Compound, Symmetry, Method, Theoretical E_g [eV]
Mn2SnO6, "P42/mnm, #136", hybrid DFT (HSE06), 2.25
Ba2Nb2O7, "Imma, #74", hybrid DFT (HSE06), 3.79
Co2NiPt3, Cmmm, DFT (r2SCAN), 0.00
MoRe2As7, "Fmm2, #42", hybrid DFT (HSE06), 1.34
Li2Mg2Nb5Ir5Zn4Ga2, "Imm2, #44", hybrid DFT (HSE06), 1.10
SrAl2ThO6, "I-42m, #121", DFT (r2SCAN), 4.66
NbO(AsO4), "Pna21, #33", hybrid DFT (HSE06), 4.39
IrTaO4, Fdd2, hybrid DFT (HSE06), 2.31